Computed values

compound  space group  system  functional  lowest zone-center optical phonon frequency (negative if imaginary) [cm^-1]
monoclinic NiP2  C2/c  -  DFT (r2SCAN)  121.1
ZrHf₂SSe₅  P3m1  +1% uniaxial deformation along [0001], cell otherwise fixed  rVV10  16.92